## EuPd2Si2 (I4/mmm)
r2SCAN+U results
site-averaged Eu spin moment (incl. induced contributions): 7.26 μB

## RbTl3Mn2Cl9 (No. 164)
DFT-r2SCAN results
site-averaged Mn spin moment (incl. induced contributions): 4.49 μB

## MoNi4Rh (F-43m)
DFT-r2SCAN results
site-averaged Ni spin moment (incl. induced contributions): 0.41 μB

## alpha-CoSO4
r2SCAN+U results
site-averaged Co spin moment (incl. induced contributions): 3 μB

## Ba2Cu(PO4)2 (No. 12)
r2SCAN+U results
site-averaged Cu spin moment (incl. induced contributions): 1 μB

## C12H20CoN6O8S2 (No. 12)
r2SCAN+rVV10 results
site-averaged Co spin moment (incl. induced contributions): 3 μB

## RbTl2MnI6 (No. 1)
DFT-r2SCAN results
site-averaged Mn spin moment (incl. induced contributions): 4.07 μB

## Ba3MnTa4O15 (P4/mbm)
DFT-r2SCAN results
site-averaged Mn spin moment (incl. induced contributions): 2.93 μB

## RbInVBr6 (No. 163)
r2SCAN+U+rVV10 results
site-averaged V spin moment (incl. induced contributions): 3 μB

## Ca3Cd3CoO8 (No. 166)
r2SCAN+U results
site-averaged Co spin moment (incl. induced contributions): 1 μB

## Bi2CoTiO6 (No. 6)
r2SCAN+U results
site-averaged Co spin moment (incl. induced contributions): 3 μB

## EuNi2Si2 (No. 139)
r2SCAN+U results
site-averaged Eu spin moment (incl. induced contributions): 7.35 μB

## HfMnGe (No. 139)
DFT-r2SCAN results
remark: With all its spins parallel, the crystal lies 49 meV per spin above this order in r2SCAN, which is far more than in the model. So its spins don't follow the model, and none of these values can be relied on
site-averaged Mn spin moment (incl. induced contributions): 3.39 μB

## TiCuGa (No. 187)
DFT-r2SCAN results
site-averaged Ti spin moment (incl. induced contributions): 0.47 μB

## Ca2VWO6 (I4/m)
r2SCAN+U results
site-averaged V spin moment (incl. induced contributions): 2 μB
site-averaged W spin moment (incl. induced contributions): 1 μB

## Ni4In (No. 87)
DFT-r2SCAN results
site-averaged Ni spin moment (incl. induced contributions): 0.39 μB